Calculated properties

InYS3 [Ama2, no. 40] was studied in hybrid DFT (HSE06), where its computed monolayer bandgap Eg equals 3.35 eV. Sn migration by the vacancy mechanism in AlN [P63mc] (wurtzite, on Al's site, paired with a vacancy of Al, charge -2) was studied in hybrid DFT (HSE06), where its migration barrier in the (0 0 1) plane equals 2.73 eV and its highest transition-state energy among solute hops equals 1.45 eV. The (001) surface of LiPrO2 [P21/c] (ending in O over LiPrO, from the bulk band edges) was studied in hybrid DFT (HSE06) (remark: 4f levels left out), where its EA equals 1.37 eV. Within DFT (r2SCAN), the Heusler SnCuRh2 (1 0 0) surface [Fm-3m, no. 225] (top layer CuSn, then 2 Rh) is found to have a vacuum work function of 3.89 eV. the AgNiS2O8 (0 1 0) surface [P-1, no. 2] (top layer O (out of SO), then S (out of SO) and O) was studied in DFT (r2SCAN), where its vacuum work function equals 8.50 eV. Within DFT (r2SCAN), the Ga3Nd5 (1 1 0) surface [I4/mcm, no. 140] (top layer a half layer of Ga, then 2 Nd and, on the other side, top layer a half layer of Ga, then Nd4Ga2) is found to have an average surface energy of 1.09 J m-2 and a mean direction-averaged surface stress (tensile positive) of 0.7 N/m. The (1 0 0) surface of sinhalite (AlMgBO4) (top layer Mg, then 2 O) was studied in DFT (r2SCAN), where its surface energy per unit area equals 1.50 J m-2. Ag on Na's site in Na2PtH6 [Fm-3m] was studied in r2SCAN with HSE06 band edges, where its transition level ε(+/0) measured from the VBM equals 1.23 eV and its transition level ε(+/0) measured down from the CBM equals 3.37 eV. Within r2SCAN with HSE06 band edges, Tm on Zn's site in BeZnGe2As4 [I-4] (in the growth that favours it most) (remark: further charges may be stable) is found to have a ΔHf (EF = E_VBM + Eg/2) of 2.78 eV. Mg on Y's site in Y3CuO6 [P-1] (site 2i at 0.39 0.47 0.73) was studied in r2SCAN with HSE06 band edges (remark: further charges may be stable), where its transition level ε(+/-) measured from the VBM equals 1.12 eV and its transition level ε(+/-) measured down from the CBM equals 1.14 eV. Within DFT (r2SCAN), the Mo5Cu4O17 (1 0 0) surface [P-1, no. 2] (top layer a half layer of O, then O, a half layer of O and O) is found to have a surface energy per unit area of 0.36 J m-2. the Cs3NaPt2(CN)8·3H2O (0 1 0) surface [C2/c, no. 15] (top layer Cs (out of CsH2), then Pt2C8N6, 2 N, 2 H (out of CsH2) and 4 H) was studied in r2SCAN+rVV10, where its mean in-plane tensile surface stress equals 0.0 N/m. Within DD-RSH-CAM, praseodymium substituting for silver in monoclinic Rb2AgAs3Se6 [P21/c, #14] (remark: further charges may be stable; 4f levels left out) is found to have a transition level ε(2+/0) measured from the VBM of 0.93 eV and a transition level ε(2+/0) measured down from the CBM of 1.70 eV. Within hybrid DFT (HSE06), a Cl substitutional on O (Cl_O) in C14H13N5O5 [P-1, no. 2] (lattice site 2i, frac. coords [0.38, 0.73, 0.93]) is found to have a transition level ε(+/0) measured from the VBM of 0.99 eV, a transition level ε(+/0) measured down from the CBM of 1.58 eV, a transition level ε(0/-) measured from the VBM of 1.76 eV and a transition level ε(0/-) measured down from the CBM of 0.81 eV. Within r2SCAN+rVV10, a neutral As vacancy in CuSbAs2 [I-42d] (As-rich) is found to have a formation energy without structural relaxation of 1.19 eV and a total magnetic moment change ΔM of 0.0 μ_B. An Al substitutional on Mg (Al_Mg) in GaMgAgSe3 [Cm, no. 8] was studied in DD-RSH-CAM, where its transition level ε(+/0) measured from the VBM equals 1.83 eV and its transition level ε(+/0) measured down from the CBM equals 0.03 eV. Within DFT (r2SCAN), a neutral vacant Sn site (Va_Sn) in full-Heusler SnTiFe2 (Sn-rich) (remark: ends as Fe on Sn's site beside a vacancy of Fe) is found to have a formation energy without structural relaxation of 4.65 eV and a total magnetic moment change ΔM of 2.2 μ_B. Within r2SCAN+rVV10 with HSE06 band edges, a Se substitutional on As (Se_As) in GeSi2As3 [C2/m, no. 12] (lattice site 4i, frac. coords [0.04, 0, 0.33]) is found to have a number of unpaired electrons (q = +1) of 0.00, a number of unpaired electrons (q = 0) of 1 and a number of unpaired electrons (q = -1) of 0.00. the CrPrTeO6 (10-10) surface [P-31c, no. 163] (top layer Cr (out of CrTe), then a half layer of O, a half layer of O, Te (out of CrTe) and Pr2O4, from the bulk band edges) was studied in hybrid DFT (HSE06) (remark: 4f levels left out), where its EA equals 2.28 eV. Within r2SCAN+U, a neutral V vacancy in V3O5 [P2/c] (site 4g at 0.13 0.49 0.41, V-rich) is found to have a total magnetic moment change ΔM of -5 μ_B. Within DFT (r2SCAN), a neutral vacant Zn site (Va_Zn) in SnZnNi [F-43m, no. 216] (Zn-rich) (remark: ends as Ni on Zn's site beside a vacancy of Ni) is found to have a formation energy of 1.14 eV. The (102) surface of AgCu3In4Te8 [P1] (ending in 2 Te over AgCuIn2, from the bulk band edges) was studied in r2SCAN+rVV10, where its EA equals 4.40 eV. O vacancy in ErPO4 [I41/amd] was studied in DD-RSH-CAM (remark: further charges may be stable; 4f levels left out), where its transition level ε(2+/0) measured from the VBM equals 4.52 eV, its transition level ε(2+/0) measured down from the CBM equals 5.60 eV, its transition level ε(0/2-) measured from the VBM equals 8.48 eV and its transition level ε(0/2-) measured down from the CBM equals 1.63 eV. Within DFT (r2SCAN), the cubic dimagnesium germanide (1 1 0) surface (top layer a half layer of Mg2Ge, then Mg2Ge, from the bulk band edges) is found to have an E_vac − E_VBM of 3.79 eV. Within DFT (r2SCAN), a random alloy of Nb3Sn0.5Rh0.5 [Pm-3n] is found to have an enthalpy of formation of -0.25 eV atom⁻¹. A vacant As site (Va_As) in Rh2Ti2SbAs [Pm, no. 6] (site multiplicity 1, Wyckoff letter b, coordinates 0.62, 0.5, 0.37) was studied in DD-RSH-CAM (remark: further charges may be stable), where its transition level ε(2-/3-) measured from the VBM equals 1.13 eV and its transition level ε(2-/3-) measured down from the CBM equals 0.23 eV. Within r2SCAN+rVV10 with HSE06 band edges, a Si substitutional on Ga (Si_Ga) in Ga2MgSe2S2 [R-3m, no. 166] (remark: further charges may be stable) is found to have a number of unpaired electrons (q = +1) of 0.00 and a number of unpaired electrons (q = 0) of 1. Within hybrid DFT (HSE06), Tl on Pb's site in Pb3GeO5 [P21] (site 2a at 0.01 0 0.02) is found to have a transition level ε(+/0) measured from the VBM of 0.57 eV, a transition level ε(+/0) measured down from the CBM of 2.73 eV, a transition level ε(0/-) measured from the VBM of 0.82 eV and a transition level ε(0/-) measured down from the CBM of 2.48 eV. Within DFT (r2SCAN), a gallium–oxygen divacancy (Va_Ga–Va_O) in indium gallium zinc oxide [P2/m, no. 10] (ordered arrangement of the alloy atoms) is found to have a metastable transition level ε(+/0) measured from the VBM of 0.11 eV. the HfSi2O6 (1 0 0) surface [C2/c, no. 15] (top layer 2 O, then Si and O) was studied in DFT (r2SCAN), where its surface energy per unit area equals 1.12 J m-2. H in an interstitial position (H_i) in Sb2S6O21 [P-1, no. 2] was studied in hybrid DFT (HSE06), where its transition level ε(+/-) measured from the VBM equals 2.88 eV and its transition level ε(+/-) measured down from the CBM equals 3.09 eV. Within r2SCAN+rVV10, the ZnMgSe2 (0 1 0) surface [Pmn2_1, no. 31] (top layer ZnSe, then MgSe, from the bulk band edges) is found to have an E_vac − E_VBM of 6.46 eV.